We ran DFT-PBEsol on Ba2GeSi (Amm2) and found that its lattice parameter along the a axis is 4.168 Å, its lattice constant b is 4.984 Å, its c lattice constant is 11.98 Å, its mass per unit volume is 5.009 g/cm3, its mean nearest-neighbor separation is 2.966 Å and its shortest interatomic distance is 2.548 Å. We ran DFT (LDA) on an isolated sheet of Mo1 Se4 W1 (Pmma, #51) (1 layer) and found that its electron affinity is 3.95 eV. When a (110) film of LiI (about 11 Å thick, with Br for the outermost I) is calculated with HSE06@PBE, the electron affinity is 1.80 eV. We ran DFT-PBEsol on TaVO5 (P21/m) and found that its lattice parameter along the a axis is 3.896 Å, its lattice constant b is 3.717 Å, its c lattice constant is 12.38 Å, its mass per unit volume is 5.778 g/cm3, its mean nearest-neighbor separation is 1.803 Å and its cell angle beta (conventional cell) is 90.06 deg.